Calculated properties

r2SCAN+D3(BJ) gives MgS₃Si (R3̄) a formation energy of -1.1 eV per atom. HSE06 hybrid DFT gives ScMnFe2Co2 (Imm2) (remark: doubtful: it relaxed to a cell whose proportions differ from the given one's by over 8%) a cell volume per atom of 14 Å³ per atom. TM gives Mg₂NiZn₃ (R3̄m) a N(E) within ~0.2 eV of EF of 0.313 states/eV per atom. LAK predicts that O₈Pb₆Si (F4̄3m) has an absorption edge at α = 10 μm⁻¹ of 3.456 eV, a 589 nm reflectivity of 15.39 %, a refractive index at 589 nm of 2.291, a k at 589 nm of 0.000, a refractive index at 193 nm of 1.563 and a k at 193 nm of 1.475. HSE06 hybrid DFT gives Be₃S₃TeZn (R3m) a calculated band gap Eg of 2.4 eV. DFT (PBEsol) predicts that hexagonal InO₃Y (P6₃cm) has a mean electronic dielectric constant ε∞ of 4.494, a zero-frequency electronic refractive index (directional average) of 2.120 and an optical anisotropy Δn (ne − no) of 0.038. HSE06+D3 predicts that F₅V (P4/n) (at 6 GPa) (remark: without LO-TO splitting) has a highest Γ-point phonon frequency of 816 cm^-1. HSE06+D3 predicts that C₂F₄ (P2₁/c) has a lowest optical-branch frequency at the BZ center (negative for an imaginary mode) of 48.72 cm^-1. PET-OMat-S (machine-learned potential) gives Cd2SeS (P-4m2) (1 + 1 superlattice) a cell volume per atom of 28 Å³ per atom. mBJ predicts that Ag₂BiTe₄Y (P2/m) (on the lattice of Na2YBiTe4) has a calculated band gap Eg of 0.6 eV. r2SCAN+rVV10 gives Co₂Pt (Cmcm) a magnetic moment of 1.4 Bohr magnetons per atom. HSE06 hybrid DFT gives I₆KLaNa₂ (R3) (+1% biaxial strain in the (0001) plane) a calculated band gap Eg of 4.6 eV.